Within r²SCAN+rVV10, from the Fermi surface, Sn2NaAs2 (space group R-3m, #166) is found to have an average plasma frequency of 2.75 eV.
Within r2SCAN, PdMg4Ca (space group Cmcm, #63) is found to have an E_f of -0.30 eV per atom.
NaBBr4 (space group Cmcm, #63) was studied in r²SCAN+rVV10, where its static k value equals 8.3.
Within r2SCAN, HgSi2O4 (space group F-43m, #216) is found to have a CBM effective mass of 0.73 m0.